Computed values

crystal; symmetry; case; method; remark; net spin moment of the cell [μB]; largest spin moment on one atom [μB]
epsilon-InSe; P-6m2; Pb substituting for In (site 2 of 2), under +1.5% of biaxial strain in the (0001) plane, 1 in 16; revPBE+D3(BJ); doubtful: the moment doesn't fit the electron count, so bands are partly filled on this k-mesh; 0.709; 0.212
In3AlN4; P3m1; carbon-on-nitrogen substitution (site 3 of 4), 25% C substitution; HSE06 hybrid DFT; doubtful; 0.120; 0.065
LiSrTiH6; F-43m; nickel-on-lithium substitution, 1 of 4 replaced; r2SCAN meta-GGA; doubtful; 3; 1.062
FeSi-type RuSi; -; neutral silicon-on-ruthenium antisite, 32-atom host supercell; vdW-DF-C09; doubtful; 0.100; 0.010
CdZn3O4; P3m1; nitrogen-on-oxygen substitution (site 3 of 8), 1 of 24 replaced; r2SCAN meta-GGA; -; 1; 0.365
zinc-blende MgSe; F-43m; Al substituting for Mg, 12.5% Al; r²SCAN+D3(BJ); doubtful; 0.000; 0.000
GeSiO4; P2_1/c; silver-on-silicon substitution, 1 of 6 replaced; DFT-LDA; -; 1; 0.341
MoSeTe; P-6m2; nitrogen-on-selenium substitution, 1 of 8 replaced; GGA-PBE; doubtful: the moment doesn't fit the electron count, so bands are partly filled on this k-mesh; 0.718; 0.141